low-density a-InGaZnO4 (ρ = 5.24 g/cm³), O atom (bonded to 1 Ga and 3 Zn; 3.61 Å from the defect) at interstitial H (charge -1; as H on metal; nearest metals Ga at 1.6 Å, Zn at 3.1 Å, Zn at 3.2 Å, Ga at 3.2 Å and Zn at 3.3 Å) / r2SCAN meta-GGA (remark: not checked against measurements; a learned potential made the glass; usually not the lowest form at this charge; without the cell's charged background, about 0.2 eV higher per unit of positive charge; with the core hole its sign may differ) / initial-state O 1s binding-energy shift (relative to its element's mean in the defect-free film): 0.20 eV / initial-state O 1s binding-energy shift (relative to the same atom without the defect): -0.08 eV
amorphous In-Ga-Zn-O (In:Ga:Zn = 1:3:2), O atom (bonded to 1 In and 2 Ga; 3.63 Å from the defect) at an O vacancy (charge +2; the missing O was bonded to 3 Ga; nearest metals Ga at 1.9 Å, Ga at 1.9 Å, Ga at 2.4 Å, Zn at 2.7 Å and Zn at 3.1 Å) / r2SCAN meta-GGA (remark: not checked against measurements; a learned potential made the glass; without the cell's charged background, about 0.2 eV higher per unit of positive charge; with the core hole its sign may differ) / initial-state O 1s binding-energy shift (relative to its element's mean in the defect-free film): 0.06 eV / initial-state O 1s binding-energy shift (relative to the same atom without the defect): 0.14 eV
amorphous indium gallium oxide with an atomic In:Ga ratio of 2:1, O atom (bonded to 2 In and 1 Ga; 2.95 Å from the defect) at an O vacancy holding two H (charge 0; as two H on metals; the missing O was bonded to 3 In and 1 Ga; nearest metals Ga at 1.9 Å, In at 2.2 Å, In at 2.3 Å, In at 2.5 Å and In at 3.4 Å) / r2SCAN meta-GGA (remark: not checked against measurements; a learned potential made the glass; with the core hole its sign may differ) / initial-state O 1s binding-energy shift (relative to its element's mean in the defect-free film): -0.48 eV / initial-state O 1s binding-energy shift (relative to the same atom without the defect): 0.11 eV
amorphous In-Ga-Zn-O (In:Ga:Zn = 2:1:2), O atom (bonded to 2 In, 1 Ga and 1 Zn; 2.90 Å from the defect) at an O vacancy holding two H (charge +2; as one H on metal and a hydroxyl; the missing O was bonded to 2 In, 1 Ga and 1 Zn; nearest metals Zn at 1.9 Å, In at 2.2 Å, Ga at 2.4 Å, In at 2.6 Å and Zn at 3.2 Å) / r2SCAN meta-GGA (remark: not checked against measurements; a learned potential made the glass; without the cell's charged background, about 0.2 eV higher per unit of positive charge; with the core hole its sign may differ) / initial-state O 1s binding-energy shift (relative to its element's mean in the defect-free film): 0.40 eV / initial-state O 1s binding-energy shift (relative to the same atom without the defect): -0.10 eV
amorphous In-Ga-Zn-O (In:Ga:Zn = 3:2:1), O atom (bonded to 3 In and 1 Ga; 3.96 Å from the defect) at interstitial H (charge +1; as a hydroxyl; nearest metals In at 2.6 Å, Ga at 2.6 Å, In at 2.8 Å, In at 3.1 Å and In at 3.1 Å) / r2SCAN meta-GGA (remark: not checked against measurements; a learned potential made the glass; includes a lasting rearrangement of the glass; without the cell's charged background, about 0.2 eV higher per unit of positive charge; with the core hole its sign may differ) / initial-state O 1s binding-energy shift (relative to its element's mean in the defect-free film): 0.14 eV / initial-state O 1s binding-energy shift (relative to the same atom without the defect): -0.05 eV
amorphous indium gallium oxide with an atomic In:Ga ratio of 1:2, O atom (bonded to 2 In and 1 Ga; 3.19 Å from the defect) at an O vacancy (charge +2; the missing O was bonded to 4 In; nearest metals In at 2.0 Å, In at 2.2 Å, In at 2.5 Å, Ga at 3.2 Å and In at 3.5 Å) / r2SCAN meta-GGA (remark: not checked against measurements; a learned potential made the glass; includes a lasting rearrangement of the glass; without the cell's charged background, about 0.2 eV higher per unit of positive charge; with the core hole its sign may differ) / initial-state O 1s binding-energy shift (relative to its element's mean in the defect-free film): -0.15 eV / initial-state O 1s binding-energy shift (relative to the same atom without the defect): -0.24 eV
amorphous In-Ga-Zn oxide (In:Ga:Zn = 2:3:1), O atom (bonded to 3 In and 1 Zn; 3.34 Å from the defect) at an O vacancy (charge +2; the missing O was bonded to 1 In and 2 Ga; nearest metals Ga at 2.2 Å, In at 2.3 Å, Ga at 2.4 Å, Ga at 3.4 Å and Zn at 3.5 Å) / r2SCAN meta-GGA (remark: not checked against measurements; a learned potential made the glass; without the cell's charged background, about 0.2 eV higher per unit of positive charge; with the core hole its sign may differ) / initial-state O 1s binding-energy shift (relative to its element's mean in the defect-free film): 0.89 eV / initial-state O 1s binding-energy shift (relative to the same atom without the defect): 0.32 eV
amorphous In-Ga-Zn-O (In:Ga:Zn = 3:1:2), O atom (bonded to 2 In and 1 Ga; 1.75 Å from the defect) at interstitial H (charge +1; as a hydroxyl; nearest metals In at 2.5 Å, Zn at 2.5 Å, Zn at 2.5 Å, Ga at 2.7 Å and Ga at 3.0 Å) / r2SCAN meta-GGA (remark: not checked against measurements; a learned potential made the glass; without the cell's charged background, about 0.2 eV higher per unit of positive charge; with the core hole its sign may differ) / initial-state O 1s binding-energy shift (relative to its element's mean in the defect-free film): -0.15 eV / initial-state O 1s binding-energy shift (relative to the same atom without the defect): 0.18 eV